Relaxed structures from a DFT study of interstitial O near the interface of SiO2 on Si3N4

They can include metastable forms and reference structures, such as a clean host or a free molecule. Learned potentials proposed many of the starting structures, and made any amorphous part.

A periodic cell (H11N81O76Si97, charge -2), relaxed in r2SCAN:
265
Lattice="11.3 0 0 0 11.3 0 0.0291 0.0511 25.4063" pbc="T T T"
O 6.284 10.129 0.143
Si 6.907 8.596 0.239
O 8.465 8.999 0.219
N 1.79 6.492 0.328
Si 3.238 9.719 0.32
O 10.608 10.66 0.342
O 8.997 5.959 0.363
N 10.732 7.914 0.446
Si 9.644 2.271 0.672
O 4.953 5.9 0.833
O 11.1 2.96 0.923
N 4.173 8.355 0.851
N 1.682 9.286 0.882
Si 1.192 2.059 1.052
Si 6.147 4.839 1.06
N 3.783 11.159 1.097
N 8.31 3.105 1.282
Si 3.514 3.885 1.322
Si 5.523 10.901 1.287
Si 10.008 6.661 1.403
N 6.282 1.036 1.629
O 2.578 2.596 1.699
N 5.115 3.526 1.719
N 9.289 0.894 1.841
Si 1.534 6.159 1.945
N 6.64 8.015 1.911
Si 10.659 11.168 1.898
N 11.207 5.536 1.998
Si 7.79 1.603 2.071
N 0.708 0.932 2.231
N 2.729 5.002 2.344
N 7.127 5.302 2.434
Si 5.035 8.432 2.381
Si 1.31 9.206 2.567
Si 5.531 2.169 2.713
Si 8.042 3.908 2.783
N 5.201 10.076 2.831
N 9.159 7.116 2.926
H 10.272 9.096 2.936
N 10.996 9.806 2.875
Si 3.762 11.033 2.876
Si 7.395 6.951 2.964
N 1.473 7.559 3.081
N 7.089 2.56 3.413
Si 10.985 4.636 3.439
H 3.635 6.895 3.481
N 2.382 10.202 3.514
N 4.309 1.287 3.635
N 9.499 3.857 3.724
N 4.396 7.511 3.72
Si 0.722 1.724 3.833
N 0.885 3.453 3.753
Si 2.393 4.264 3.842
H 9.721 1.819 4.043
N 10.477 1.302 4.463
Si 9.66 6.715 4.548
N 6.833 7.358 4.625
N 2.42 5.68 4.747
N 11.167 5.999 4.655
Si 1.342 6.928 4.715
N 1.958 1.156 4.925
N 3.437 3.534 4.996
Si 3.53 1.871 5.098
Si 1.891 10.725 5.087
H 7.412 2.453 5.19
N 8.459 5.536 5.158
Si 5.244 7.211 5.167
Si 9.043 3.991 5.437
N 0.326 10.41 5.673
Si 10.281 0.31 5.777
N 9.268 7.765 5.876
N 8.06 2.692 5.956
Si 3.307 4.987 5.966
N 4.864 5.667 6.047
Si 7.791 6.821 5.951
N 1.841 7.703 6.218
N 3.064 10.141 6.242
H 10.907 4.907 6.329
N 8.914 10.68 6.278
H 5.547 10.675 6.412
N 10.216 4.223 6.621
N 5.06 8.274 6.575
N 4.174 1.534 6.69
Si 3.346 8.52 6.796
Si 9.286 9.079 6.898
Si 4.275 11.128 6.962
N 10.73 0.845 7.319
N 2.268 5.161 7.38
Si 5.79 5.265 7.448
N 7.005 6.543 7.434
Si 0.357 10.634 7.373
Si 7.464 2.479 7.543
N 6.061 3.535 7.661
Si 1.815 6.787 7.735
N 7.688 9.159 7.759
Si 7.976 10.891 7.753
N 6.791 0.863 7.922
Si 6.32 8.129 7.863
N 10.753 9.288 7.953
Si 4.668 2.544 8.091
N 1.626 0.196 8.157
Si 10.255 3.772 8.227
N 0.587 3.138 8.294
N 3.153 7.68 8.328
Si 0.524 1.477 8.423
N 8.919 2.705 8.509
Si 1.951 4.055 8.636
N 4.211 10.836 8.695
N 3.259 3.079 8.891
N 4.894 5.527 8.865
N 0.571 6.945 8.941
Si 5.654 0.366 9.236
N 8.867 11.164 9.199
Si 0.232 8.6 9.295
Si 4.278 7.002 9.443
Si 2.591 10.95 9.44
N 5.598 8.137 9.473
Si 9.392 1.462 9.604
N 10.211 4.846 9.566
H 5.26 4.972 9.63
N 5.088 1.852 9.72
N 1.687 9.533 9.873
N 11.076 1.257 9.988
H 9.333 4.877 10.063
N 1.686 4.817 10.169
Si 0.229 5.73 10.196
N 6.453 10.642 10.298
Si 3.55 2.279 10.424
N 2.405 0.97 10.678
Si 8.036 11.172 10.685
Si 5.834 9.138 10.842
N 10.882 8.684 10.878
N 8.422 1.574 10.999
N 3.828 6.483 11.032
H 8.784 7.04 10.982
Si 0.634 0.847 11.393
Si 2.898 5.004 11.363
Si 1.149 9.203 11.466
N 3.62 3.446 11.725
Si 9.946 7.533 11.736
N 11.137 6.243 11.828
O 7.009 8.734 11.921
N 4.426 9.181 11.901
N 8.677 10.743 12.242
Si 3.724 7.638 12.305
N 0.927 10.659 12.29
N 1.999 7.998 12.395
Si 9.062 1.154 12.51
N 10.761 1.583 12.616
O 2.195 5.396 12.788
O 5.533 4.723 12.876
Si 1.116 6.601 12.943
Si 7.406 9.92 13.007
N 6.058 11.051 13.031
Si 4.49 3.505 13.267
N 9.557 8.155 13.273
Si 4.572 10.242 13.318
H 10.138 8.954 13.507
O 3.224 11.129 13.54
O 5.413 2.232 13.584
O 8.029 1.609 13.703
N 4.61 7.044 13.722
Si 5.958 5.946 13.85
O 7.406 6.722 13.788
Si 1.665 10.715 13.83
Si 6.489 1.12 13.972
Si 0.097 1.861 14.16
O 1.237 2.994 14.182
O 0.798 6.868 14.515
Si 8.361 7.887 14.469
O 0.829 0.5 14.648
N 7.529 9.398 14.645
O 3.595 3.668 14.653
O 1.519 9.386 14.698
N 4.807 9.525 14.888
O 10.274 2.238 15.233
O 6.151 5.122 15.236
Si 4.48 7.893 15.227
O 6.361 0.492 15.475
Si 2.241 3.188 15.463
Si 1.495 7.984 15.503
Si 6.248 10.149 15.644
O 3.026 7.573 15.828
O 9.088 7.618 15.859
O 2.37 1.755 16.276
O 5.638 7.371 16.261
O 1.515 4.268 16.478
Si 6.294 5.913 16.638
Si 10.221 1.971 16.829
O 10.473 5.655 16.755
O 0.767 8.158 16.905
O 8.713 1.534 17.103
O 7.788 5.968 17.225
Si 9.272 6.675 17.166
O 6.095 9.921 17.244
O 11.312 0.883 17.267
Si 1.612 0.788 17.436
Si 0.201 4.611 17.432
O 10.605 3.29 17.648
O 5.358 5.099 17.627
O 1.818 10.474 17.591
O 4.569 2.75 18.24
Si 1.065 9.118 18.224
O 7.185 3.229 18.406
Si 7.922 1.788 18.483
O 9.617 7.43 18.499
O 6.786 0.702 18.634
Si 5.702 3.857 18.593
Si 5.785 10.767 18.61
O 4.321 0.154 18.718
O 2.183 1.525 18.771
O 0.603 5.123 18.897
O 10.985 9.369 18.953
Si 3.766 1.632 19.105
O 2.162 8.315 19.161
O 8.999 1.585 19.658
Si 9.698 8.449 19.84
O 8.565 9.659 19.787
O 5.998 9.898 19.947
O 5.657 4.515 20.038
O 3.934 6.622 20.294
Si 0.797 5.006 20.507
Si 2.566 7.493 20.506
O 3.962 2.151 20.623
O 1.959 3.89 20.695
O 8.695 7.253 20.696
Si 7.37 9.954 20.842
O 1.374 6.46 20.949
Si 5.007 5.625 21.023
Si 8.967 1.063 21.201
O 10.607 8.746 21.233
O 10.734 4.563 21.309
O 7.619 0.17 21.437
Si 3.245 3.319 21.499
O 10.215 0.125 21.603
O 6.232 6.449 21.633
O 2.857 8.542 21.714
Si 7.634 7.275 21.909
O 9.008 2.48 21.995
O 4.16 4.582 21.977
O 7.263 8.878 22.038
Si 10.808 10.022 22.178
O 1.09 10.354 22.449
Si 10.081 3.599 22.486
O 2.726 2.529 22.79
O 11.325 2.724 23.031
Si 2.167 9.266 22.973
O 8.297 6.555 23.212
O 10.069 9.6 23.567
Si 1.469 3 23.665
O 9.34 4.345 23.727
O 1.511 4.683 23.696
O 1.262 8.178 23.782
O 3.737 6.587 24.016
O 3.215 9.851 24.08
Si 8.331 5.462 24.397
N 6.277 7.659 24.525
Si 2.594 5.562 24.56
H 9.544 1.815 24.717
O 1.576 1.947 24.904
O 6.95 4.792 25.005
Si 4.839 7.189 25.131
Si 9.967 9.354 25.146
O 3.344 4.254 25.179
Si 1.077 8.017 25.372

A periodic cell (H11N81O76Si97), relaxed in r2SCAN:
265
Lattice="11.3 0 0 0 11.3 0 0.0291 0.0511 25.4063" pbc="T T T"
O 6.311 10.13 0.13
Si 6.874 8.607 0.235
N 1.813 6.449 0.346
Si 3.225 9.72 0.302
O 10.513 10.568 0.309
O 9.004 5.901 0.37
N 10.742 7.842 0.451
Si 9.642 2.247 0.673
O 5.001 5.915 0.786
N 4.197 8.354 0.805
O 11.1 2.934 0.917
N 1.686 9.255 0.868
Si 1.17 2.003 1.045
Si 6.136 4.794 1.076
N 3.786 11.137 1.082
N 8.315 3.093 1.283
Si 3.49 3.817 1.324
Si 5.52 10.902 1.276
Si 10.02 6.599 1.419
N 6.278 1.03 1.61
O 2.568 2.526 1.673
N 5.102 3.504 1.719
N 9.273 0.859 1.808
N 6.63 7.949 1.823
Si 10.63 11.116 1.871
N 11.215 5.488 2.003
Si 1.538 6.114 1.965
Si 7.788 1.588 2.065
N 0.687 0.871 2.205
N 2.732 4.95 2.34
N 7.118 5.274 2.428
Si 5.036 8.404 2.369
Si 1.313 9.18 2.567
Si 5.531 2.148 2.721
Si 8.047 3.885 2.796
N 10.99 9.761 2.846
N 5.215 10.044 2.794
N 9.158 7.099 2.902
H 10.277 9.045 2.943
Si 3.766 11.01 2.881
Si 7.401 6.917 2.951
N 1.483 7.53 3.071
N 7.089 2.537 3.406
Si 10.989 4.604 3.459
H 3.629 6.874 3.467
N 2.392 10.171 3.505
N 4.317 1.257 3.631
N 0.887 3.414 3.742
N 9.498 3.838 3.737
N 4.407 7.477 3.686
Si 0.716 1.683 3.821
Si 2.393 4.23 3.853
H 9.733 1.861 4.083
N 10.469 1.268 4.433
Si 9.663 6.712 4.54
N 11.167 5.987 4.644
N 6.83 7.373 4.58
N 2.42 5.658 4.735
Si 1.348 6.911 4.723
N 1.966 1.13 4.897
N 3.443 3.515 4.997
Si 3.532 1.851 5.106
N 8.443 5.545 5.118
Si 1.898 10.703 5.091
H 7.418 2.448 5.2
Si 5.246 7.201 5.157
Si 9.033 4.01 5.455
N 0.33 10.398 5.663
Si 10.284 0.3 5.769
Si 7.789 6.837 5.925
N 9.271 7.771 5.851
N 8.066 2.699 5.958
Si 3.313 4.98 5.965
N 4.872 5.659 6.025
N 1.855 7.694 6.209
N 3.078 10.135 6.234
N 8.919 10.676 6.268
H 10.865 4.982 6.36
H 5.556 10.669 6.415
N 10.184 4.287 6.648
N 5.068 8.268 6.555
N 4.178 1.526 6.688
Si 3.357 8.516 6.794
Si 9.296 9.079 6.893
Si 4.285 11.123 6.969
N 10.744 0.851 7.298
N 2.283 5.167 7.377
Si 5.796 5.267 7.44
N 7.009 6.548 7.404
Si 0.364 10.635 7.37
Si 7.47 2.483 7.549
N 6.065 3.539 7.652
Si 1.826 6.791 7.742
N 7.698 9.157 7.746
Si 7.983 10.893 7.746
N 6.8 0.866 7.918
Si 6.332 8.132 7.856
N 10.761 9.286 7.947
N 1.638 0.203 8.143
Si 4.676 2.546 8.092
Si 10.257 3.793 8.243
N 0.592 3.156 8.273
N 3.165 7.688 8.326
Si 0.537 1.491 8.401
N 8.932 2.713 8.499
Si 1.96 4.063 8.637
N 4.22 10.838 8.699
N 3.269 3.089 8.889
N 4.905 5.542 8.858
N 0.579 6.95 8.944
Si 5.667 0.37 9.238
N 8.887 11.164 9.183
Si 0.231 8.604 9.302
Si 4.297 7.018 9.446
Si 2.597 10.962 9.437
N 5.619 8.148 9.468
Si 9.41 1.464 9.582
N 10.219 4.855 9.59
H 5.276 4.984 9.619
N 5.1 1.858 9.717
N 1.686 9.546 9.871
N 11.091 1.268 9.962
H 9.368 4.823 10.134
N 1.706 4.833 10.171
Si 0.241 5.74 10.209
N 6.478 10.648 10.292
Si 3.569 2.298 10.427
N 2.415 0.992 10.672
Si 8.062 11.181 10.673
Si 5.865 9.148 10.843
N 10.884 8.686 10.891
N 8.438 1.585 10.972
N 3.854 6.512 11.04
H 8.781 7.043 11.061
Si 0.649 0.871 11.37
Si 2.923 5.033 11.358
Si 1.153 9.221 11.467
N 3.66 3.484 11.721
N 11.161 6.255 11.846
Si 9.961 7.541 11.78
O 7.035 8.758 11.939
N 4.457 9.211 11.902
N 8.712 10.769 12.235
Si 3.748 7.675 12.312
N 0.926 10.685 12.275
N 2.019 8.029 12.405
Si 9.085 1.189 12.483
N 10.785 1.622 12.585
O 2.231 5.425 12.79
Si 1.146 6.621 12.942
O 5.561 4.776 12.967
Si 7.434 9.964 13.003
N 6.091 11.104 13.017
Si 4.499 3.556 13.277
N 9.606 8.162 13.34
Si 4.605 10.299 13.298
H 10.173 8.982 13.538
O 3.242 11.161 13.502
O 5.405 2.274 13.592
O 8.047 1.676 13.658
N 4.634 7.116 13.755
Si 1.685 10.763 13.795
Si 6.515 1.185 13.941
Si 5.971 6.008 13.932
O 7.431 6.771 13.886
Si 0.108 1.913 14.127
O 1.174 3.116 14.2
O 0.836 6.885 14.524
Si 8.388 7.952 14.528
O 0.914 0.593 14.614
O 3.581 3.73 14.651
O 1.492 9.446 14.686
N 7.567 9.471 14.652
N 4.839 9.634 14.895
O 10.242 2.19 15.188
Si 4.503 8.011 15.229
Si 2.209 3.313 15.449
O 6.134 5.241 15.363
O 6.408 0.585 15.459
Si 1.519 8.035 15.464
Si 6.295 10.245 15.634
O 3.051 7.689 15.843
O 9.054 7.73 15.982
O 2.325 1.896 16.296
O 5.665 7.554 16.29
O 1.508 4.426 16.454
Si 6.235 6.092 16.732
Si 10.211 1.968 16.784
O 10.386 5.722 16.862
O 0.79 8.206 16.888
O 8.682 1.616 17.096
O 11.286 0.85 17.219
Si 9.219 6.765 17.267
O 6.21 10.077 17.256
Si 1.593 0.854 17.373
Si 0.184 4.662 17.413
O 7.708 6.142 17.414
O 1.937 10.541 17.469
O 10.669 3.291 17.552
O 5.171 5.406 17.709
O 6.831 3.372 17.97
Si 1.194 9.223 18.103
Si 7.741 2.089 18.303
O 4.28 3.01 18.29
Si 5.48 4.065 18.536
O 4.405 0.322 18.621
Si 5.862 10.917 18.606
O 9.627 7.489 18.671
O 11.076 9.674 18.749
O 6.884 0.841 18.785
O 2.119 1.489 18.776
O 0.565 5.122 18.903
Si 3.692 1.71 19.073
O 2.086 8.384 19.197
O 8.659 2.619 19.561
Si 9.951 8.824 19.55
O 9.454 1.384 19.789
O 8.543 9.58 19.772
O 6.014 9.976 19.926
O 5.695 4.608 20.043
O 3.835 6.542 20.195
Si 0.733 4.97 20.502
Si 2.511 7.452 20.476
O 3.914 2.106 20.622
O 1.854 3.819 20.711
Si 7.353 9.88 20.845
O 1.316 6.434 20.944
Si 4.859 5.589 21.037
O 10.579 8.69 21.053
Si 9.035 0.954 21.343
O 10.659 4.533 21.3
O 7.686 0.048 21.5
Si 3.148 3.236 21.489
O 2.924 8.425 21.717
O 10.252 11.289 21.735
O 4.041 4.514 21.942
O 5.84 6.49 21.931
O 7.228 8.724 21.982
O 8.968 2.371 22.111
Si 10.854 9.862 22.166
O 1.131 10.19 22.357
Si 10.053 3.539 22.472
O 2.68 2.445 22.793
Si 6.815 7.396 22.85
O 11.302 2.664 22.993
Si 2.219 9.161 22.961
O 8.107 6.497 23.271
O 10.155 9.34 23.517
Si 1.428 2.918 23.667
O 9.351 4.334 23.702
O 1.468 4.601 23.73
O 1.31 8.096 23.79
O 3.688 6.525 23.991
O 3.239 9.808 24.055
Si 8.341 5.369 24.432
N 6.115 7.773 24.374
Si 2.551 5.486 24.571
H 9.541 1.813 24.709
O 1.53 1.859 24.894
O 6.928 4.767 25.009
Si 4.71 7.154 25.123
Si 9.973 9.229 25.109
O 3.364 4.219 25.18
Si 1.092 7.966 25.383
O 8.452 8.862 25.376

A periodic cell (H11N81O76Si97), relaxed in r2SCAN:
265
Lattice="11.3 0 0 0 11.3 0 0.0291 0.0511 25.4063" pbc="T T T"
O 6.314 10.123 0.137
Si 6.874 8.6 0.244
N 1.812 6.441 0.345
Si 3.226 9.712 0.308
O 10.509 10.557 0.311
O 9.024 5.863 0.357
N 10.741 7.831 0.449
Si 9.635 2.235 0.67
O 4.997 5.907 0.79
N 4.195 8.346 0.815
O 11.09 2.927 0.915
N 1.683 9.248 0.867
Si 1.161 1.996 1.036
Si 6.131 4.786 1.078
N 3.786 11.13 1.085
N 8.31 3.082 1.281
Si 3.487 3.808 1.317
Si 5.519 10.895 1.28
Si 10.022 6.582 1.412
N 6.276 1.023 1.612
O 2.562 2.517 1.656
N 5.098 3.495 1.718
N 9.27 0.849 1.807
N 6.63 7.943 1.829
Si 10.628 11.107 1.871
N 11.219 5.478 2.003
Si 1.539 6.107 1.964
Si 7.785 1.579 2.067
N 0.685 0.864 2.2
N 2.733 4.94 2.337
N 7.118 5.266 2.426
Si 5.035 8.398 2.376
Si 1.311 9.172 2.567
Si 5.529 2.142 2.721
Si 8.047 3.877 2.794
N 10.989 9.753 2.846
N 5.214 10.039 2.799
N 9.158 7.085 2.896
H 10.277 9.035 2.939
Si 3.765 11.004 2.883
Si 7.401 6.907 2.952
N 1.485 7.523 3.07
N 7.088 2.531 3.406
Si 10.991 4.596 3.458
H 3.628 6.869 3.473
N 2.39 10.164 3.504
N 4.315 1.252 3.631
N 0.89 3.406 3.74
N 9.499 3.831 3.734
N 4.406 7.472 3.691
Si 0.718 1.675 3.817
Si 2.395 4.224 3.852
H 9.735 1.857 4.081
N 10.47 1.261 4.428
Si 9.665 6.704 4.536
N 11.169 5.98 4.642
N 6.832 7.364 4.581
N 2.422 5.652 4.733
Si 1.35 6.905 4.722
N 1.967 1.124 4.895
N 3.445 3.509 4.997
Si 3.532 1.846 5.106
N 8.446 5.539 5.117
Si 1.899 10.697 5.09
H 7.419 2.442 5.199
Si 5.248 7.195 5.16
Si 9.035 4.003 5.453
N 0.332 10.392 5.662
Si 10.286 0.295 5.767
N 9.274 7.767 5.846
Si 7.793 6.831 5.925
N 8.068 2.693 5.956
Si 3.315 4.975 5.965
N 4.873 5.654 6.026
N 1.858 7.689 6.208
N 3.08 10.131 6.232
N 8.922 10.672 6.265
H 10.87 4.974 6.355
H 5.559 10.665 6.415
N 10.189 4.279 6.644
N 5.072 8.264 6.555
N 4.18 1.522 6.687
Si 3.361 8.512 6.793
Si 9.299 9.075 6.89
Si 4.288 11.119 6.969
N 10.746 0.848 7.295
N 2.285 5.163 7.376
Si 5.798 5.263 7.441
N 7.012 6.543 7.404
Si 0.366 10.632 7.369
Si 7.473 2.479 7.547
N 6.068 3.535 7.651
Si 1.829 6.788 7.741
N 7.703 9.152 7.744
Si 7.987 10.888 7.744
N 6.803 0.862 7.916
Si 6.336 8.128 7.857
N 10.765 9.282 7.945
N 1.641 0.201 8.14
Si 4.679 2.542 8.09
Si 10.261 3.79 8.24
N 0.596 3.153 8.272
N 3.169 7.685 8.325
Si 0.539 1.489 8.397
N 8.934 2.711 8.497
Si 1.963 4.06 8.637
N 4.223 10.835 8.698
N 3.274 3.087 8.887
N 4.908 5.54 8.86
N 0.583 6.948 8.942
Si 5.67 0.367 9.237
N 8.89 11.161 9.181
Si 0.235 8.602 9.299
Si 4.301 7.017 9.446
Si 2.6 10.962 9.435
N 5.623 8.145 9.468
Si 9.412 1.462 9.578
N 10.223 4.853 9.588
H 5.279 4.982 9.621
N 5.104 1.855 9.715
N 1.69 9.545 9.868
N 11.093 1.266 9.958
H 9.369 4.828 10.127
N 1.709 4.831 10.171
Si 0.245 5.738 10.208
N 6.482 10.644 10.289
Si 3.575 2.299 10.426
N 2.418 0.994 10.669
Si 8.065 11.178 10.671
Si 5.87 9.146 10.844
N 10.889 8.685 10.888
N 8.439 1.583 10.968
N 3.858 6.513 11.041
H 8.785 7.043 11.058
Si 0.652 0.873 11.365
Si 2.927 5.034 11.357
Si 1.157 9.221 11.464
N 3.674 3.49 11.718
N 11.164 6.255 11.844
Si 9.964 7.542 11.777
O 7.039 8.757 11.939
N 4.462 9.212 11.902
N 8.716 10.768 12.233
Si 3.754 7.675 12.314
N 0.927 10.686 12.269
N 2.024 8.03 12.405
Si 9.087 1.189 12.479
N 10.786 1.625 12.578
O 2.233 5.427 12.788
Si 1.148 6.622 12.941
O 5.583 4.78 12.977
Si 7.439 9.963 13.003
N 6.098 11.106 13.014
Si 4.516 3.562 13.273
N 9.613 8.166 13.335
Si 4.611 10.303 13.297
H 10.182 8.985 13.532
O 3.245 11.162 13.496
O 5.411 2.275 13.591
O 8.054 1.677 13.657
N 4.642 7.119 13.757
Si 1.688 10.766 13.788
Si 6.522 1.186 13.942
Si 5.981 6.013 13.945
O 7.442 6.773 13.897
Si 0.113 1.919 14.116
O 1.192 3.11 14.185
O 0.835 6.889 14.523
Si 8.402 7.956 14.532
O 0.917 0.598 14.604
O 3.594 3.753 14.64
O 1.488 9.452 14.681
N 7.573 9.471 14.653
N 4.843 9.642 14.895
O 10.253 2.205 15.187
Si 4.502 8.019 15.228
Si 2.229 3.309 15.432
O 6.137 5.258 15.385
O 6.419 0.583 15.456
Si 1.517 8.042 15.459
Si 6.303 10.248 15.635
O 3.048 7.694 15.835
O 9.087 7.738 15.977
O 2.4 1.885 16.258
O 5.655 7.571 16.299
O 1.493 4.391 16.448
Si 10.265 1.944 16.774
Si 6.233 6.115 16.752
O 10.37 5.705 16.862
O 0.794 8.221 16.885
O 0.076 0.863 17.189
O 8.794 1.456 17.169
Si 9.23 6.779 17.272
O 6.225 10.076 17.258
Si 1.675 0.858 17.351
Si 0.172 4.646 17.408
O 7.701 6.214 17.436
O 1.989 10.54 17.469
O 10.654 3.273 17.577
O 5.156 5.429 17.724
O 6.939 3.555 17.935
Si 1.212 9.238 18.097
O 4.392 2.985 18.285
O 4.406 0.293 18.649
Si 8.188 1.68 18.636
Si 5.51 4.111 18.574
Si 5.867 10.9 18.614
O 2.176 1.526 18.745
O 9.672 7.502 18.669
O 11.093 9.7 18.741
O 6.837 0.864 18.786
O 0.575 5.128 18.885
O 7.914 3.271 19.004
Si 3.748 1.713 19.074
O 2.094 8.392 19.193
Si 9.975 8.842 19.547
O 9.267 1.183 19.714
O 8.546 9.562 19.774
O 6.025 9.95 19.929
O 5.692 4.628 20.081
O 3.833 6.55 20.209
Si 0.738 4.984 20.484
Si 2.51 7.465 20.476
O 3.93 2.128 20.622
O 1.853 3.829 20.696
O 1.312 6.447 20.933
Si 7.358 9.85 20.856
Si 4.841 5.598 21.068
O 10.603 8.733 21.052
Si 9.034 0.915 21.294
O 10.659 4.552 21.273
Si 3.136 3.24 21.486
O 7.696 11.303 21.537
O 2.919 8.438 21.717
O 10.271 11.332 21.8
O 8.975 2.404 21.934
O 4.016 4.519 21.96
O 5.822 6.487 21.966
O 7.233 8.695 21.987
Si 10.864 9.889 22.185
Si 10.038 3.542 22.42
O 1.141 10.21 22.386
O 2.649 2.436 22.774
Si 6.814 7.384 22.869
O 11.274 2.67 22.973
Si 2.223 9.164 22.97
O 8.107 6.488 23.28
O 10.157 9.331 23.518
Si 1.4 2.913 23.653
O 9.306 4.297 23.659
O 1.457 4.595 23.73
O 1.313 8.093 23.79
O 3.685 6.522 23.994
O 3.25 9.799 24.063
Si 8.336 5.346 24.425
N 6.113 7.766 24.387
Si 2.547 5.478 24.568
H 9.534 1.803 24.705
O 1.504 1.854 24.879
O 6.921 4.757 25.011
Si 4.705 7.147 25.13
Si 9.971 9.219 25.109
O 3.363 4.212 25.173
Si 1.091 7.958 25.382
O 8.452 8.846 25.379
